DFT results

With PBE, we obtain for Ba2HfTiO6 (Fm-3m, cubic) (remark: doubtful: it includes the strain energy of another functional's geometry) an energy relative to the Pmm2 order of -0.166 meV/atom.
With PBEsol+D3(BJ), we obtain for Zn2Al2O5 (P63/mmc, hexagonal) (P = 12 GPa) a calculated band gap of 2.50 eV.
Calculations on PtPdSe2S2 (P21/c, monoclinic) with PBE (remark: doubtful: it relaxed to a cell whose proportions differ from the given one's by over 8%) yield an electron effective mass of 0.73 m_e.
Calculations on Sn3S5Se (P3m1) with optB88-vdW (remark: doubtful: it includes the strain energy of another functional's geometry) yield a formation energy of -0.40 eV/atom.
With PBE, we obtain for ordered Hf0.25Zr0.75S2 (I-42m, tetragonal) a hole mass (harmonic mean over directions) of 0.472 m_e.
Calculations on MnFePd2 (I-4m2, tetragonal) (cell parameters taken from MnFeNi2) with PBEsol yield a calculated band gap of 0.00 eV.
With MACE-MPA-0 (machine-learned potential), we obtain for KPtS6I (P312, trigonal) an elastic constant C44 of 5.82 GPa.
Calculations on ordered Hg0.5Cd0.5Se (P3m1, trigonal) ([1-100]–[0001] shear strain: +1.5%) with PBEsol yield a lowest optical phonon at the zone centre (negative if imaginary) of 24.32 cm⁻¹.
Calculations on TaSiAs (P4/nmm, tetragonal) (+0.5% (001) biaxial strain) with r2SCAN yield a calculated band gap of 0.00 eV.
With PBE, we obtain for MgCdZn2O4 (R3m) (+1.5% biaxial strain in the (0001) plane) a strain normal to the (0001) plane of -1.100 %.
Calculations on Pb3S2Se (I4/mmm, tetragonal) with PET-OMat-S (machine-learned potential) (remark: without LO-TO splitting) yield a highest zone-center phonon of 175 cm-1.
With SevenNet-l3i5 (machine-learned potential), we obtain for Ga4Al2N3P3 (P3m1, trigonal) (remark: without LO-TO splitting) a highest zone-center phonon of 585 cm-1.
Calculations on In3Ga5As8 (Pm) with PBEsol yield a calculated band gap of 0.00 eV.
With PBE+D3(BJ), we obtain for SrMg2P2 (P-3m1, trigonal) (cell parameters taken from SrMg2As2) an electron effective mass of 0.38 m_e.
Calculations on SrPbZr2O6 (P4/mmm, tetragonal) with PBEsol (remark: doubtful: it includes the strain energy of another functional's geometry) yield a formation energy of -2.92 eV/atom.
Calculations on defect chalcopyrite mercury indium selenide with r2SCAN yield a lowest optical phonon at the zone centre (negative if imaginary) of 42.77 cm⁻¹.